We ran LC-ωPBE-D3(BJ)/SMD//B3LYP-D4 on H₂SO₄ attack on a Ge(OH)₃-OSiH₃ cluster representing oxidized SiGe with Ge–O bond rupture in aqueous medium (3 further explicit waters, etchant at 1 mol/L, its parts already together, an alternative to the lowest path found, associative path) (remark: this method missed its lab check; rough, as a constrained structure stands in for a saddle) and found that its Gibbs energy barrier at 25 °C (largest rise from the reactants or any minimum reached first) is 45.3 kJ/mol.
When the aqueous cleavage of the Ta-O bond of TaO(OH)2-OTaO(OH)2 (a cluster model of Ta2O5) by acetic acid (3 further explicit waters, etchant at 1 mol/L, a path on which the metal first binds the new group) is calculated with LC-ωPBE-D3(BJ)/SMD//B3LYP-D4 (remark: this method missed its lab check; the change with temperature is unreliable; the metal has fewer neighbors than in many solids, so may react far more easily than its film; the metal may hold too few waters; ωB97M-V's barriers on metals are below measured ones; forms with a further bridge, which can be much lower, were left out), the log10 of the Eyring rate per bond in s⁻¹ (80 °C, 1 mol/L of etchant) is 1.0.
When CNH on Co/Si-terminated CoSi(100) is calculated with rev-vdW-DF2, the net Bader charge on the adsorbate is -0.16 e, the work function change on adsorption (one adsorbate per 1.17 nm²) is -0.48 eV and the highest harmonic wavenumber of the adsorbate is 3623 cm-1.
When the aqueous conversion of [FeCl2(H2O)4] (octahedral, quintet) to [FeCl2(H2O)3] (trigonal bipyramidal, quintet) (balanced by liquid water) is calculated with r2SCAN-D4/SMD//B3LYP-D4 with no outer waters (remark: not checked against measurements), the standard Gibbs energy change at 25 °C is -10.8 kJ/mol.
We ran ωB97M-V//PBE0-D3(BJ) on the gas-phase reaction La(iPrCp)3 + NH3 → La(iPrCp)2(NH2) + iPrCpH (remark: not checked against measurements) and found that its reaction enthalpy at 298 K is 134.7 kJ/mol, its Gibbs energy of reaction at 298 K and 1 bar is 113 kJ/mol, its Gibbs energy of reaction at 500 K and 1 bar is 97 kJ/mol and its Gibbs energy of reaction at 700 K and 1 bar is 81 kJ/mol.
We ran r2SCAN+rVV10 on a surface Zn atom (bonded to 3 O, and to C and Zn of the adsorbate; 1.5 Å below the adsorbate-free surface's top heavy atom) beside intact adsorbed ZnMe2 on bare, unpassivated amorphous InGaZnO₄ (coverage 0.86 per nm²) (remark: one small patch, and a learned potential made the glass; at best metastable, as a reacted form is lower) and found that its shortest bond length Zn-O is 1.91 Å, its longest bond length Zn-O is 2.09 Å, its bond length Zn-C (to the adsorbate) is 2.13 Å and its bond length Zn-Zn (to the adsorbate) is 2.66 Å.
We ran r2SCAN+rVV10 on Hf₀.₅Zr₀.₅O₂:La,Gd (P21/c monoclinic), La on 3.12% and Gd on 3.12% of cation sites, compensating vacancies on 1.56% of O sites (stress-free, one quasi-random Hf15Zr15LaGdO63 cell) and found that its effective coordination number of Gd is 6.8, its mean bond length of Gd is 2.282 Å, its effective coordination number of O is 3.4 and its mean bond length of O is 2.139 Å.
We ran RPBE//rev-vdW-DF2 on a layer of CH₃O adsorbed on the silicon-terminated (021) face of C49-TiSi₂ (indexed with a < c < b) (1.36 nm² cell) (remark: not checked against measurements; the surface itself rearranges) and found that its mean formation energy per adsorbate (8.8 per nm², against CH4(g), H2O(g) and H2(g)) is 0.95 eV and its mean formation energy per adsorbate (9.6 per nm², against CH4(g), H2O(g) and H2(g)) is 1.03 eV.
When gaseous Ru(C4H6)(CO)3 (name: (butadiene)tricarbonylruthenium) is calculated with ωB97M-V//ωB97X-D3(BJ) (remark: not checked against measurements), the vertical ionization energy is 8.30 eV, the adiabatic ionization energy is 7.54 eV, the adiabatic electron affinity (the anion is rearranged) is 0.30 eV and the anion vertical detachment energy (the anion is rearranged) is 2.26 eV.
We ran r2SCAN-D4//ωB97X-D3(BJ) on the product complex of the gas-phase protolysis GaF3 + HCl → GaClF2 + HF (singlet) (remark: not checked against measurements) and found that its enthalpy at 298 K relative to the separated reactants is -88.0 kJ/mol.
We ran r2SCAN+rVV10 on a slab model of the monoclinic HfO₂ (110) surface (P21/c, free-standing, 8 cation layers) (with 1 HCl taken up on each face per 38 Å² cell) (remark: not checked against measurements) and found that its surface stress along the cell's 5.25 Å edge (positive if tensile) is -1.01 N/m, its surface stress perpendicular to the cell's 5.25 Å edge (positive if tensile) is 0.80 N/m and its magnitude of the shear surface stress along the cell's 5.25 Å edge is 0.12 N/m.
When the reaction O-H* + Hf(MeCp)2Me2 → O-Hf(MeCp)2Me* + CH4 (Hf(MeCp)2Me2 = dimethylbis(methylcyclopentadienyl)hafnium) on amorphous SiO₂ with 4.1 OH/nm² (1.45 nm² cell) is calculated with optB88-vdW//r2SCAN+rVV10 (remark: r2SCAN+rVV10 missed its lab check on barriers; one patch of a glass that a learned potential made; the slab has a lower form), the activation barrier (from the adsorbed state) is 0.52 eV and the transition-state energy (relative to the separated reactants) is -0.78 eV.
When the reaction WOF₄(g) + Si₂H₆(g) → WO(SiH₃)F₃(g) + SiH₃F(g) is calculated with PBE0-D3(BJ)//ωB97X-D3(BJ) (remark: not checked against measurements; DFT didn't confirm the whole path; part of the path wasn't followed, so the barrier may be higher), the transition-state enthalpy at 298 K (relative to the separated reactants, singlet path) is 143.0 kJ/mol.
We ran PBEsol + Kubo-Greenwood on randomly placed Cu atoms on Ta sites in Ta2N (P-3m1) (3.0 per 100 lattice sites, or 5% of the Ta sites, atoms at rest, averaged over directions) (remark: not checked against measurements) and found that its residual resistivity is 52.5 μΩ cm and its residual resistivity per defect concentration is 17 μΩ cm per % of sites.
When the bond scission of adsorbed CH₃CH₂I that gives C₂H₅* and I* on molybdenum (110) is calculated with harmonic transition-state theory on RPBE//rev-vdW-DF2, the log10 of the forward rate constant in s⁻¹ (200 °C) is 10.1, the log10 of the forward rate constant in s⁻¹ (300 °C) is 10.7, the log10 of the forward rate constant in s⁻¹ (400 °C) is 11.0, the log10 of the backward rate constant in s⁻¹ (300 °C, per site at unit coverages) is -3.5 and the log10 of the reaction probability per collision from the gas (300 °C) is -0.9.
We ran RPBE on L21 Cu₂ZrAl (remark: not checked against measurements) and found that its squared Drude plasma energy is 26.7 eV².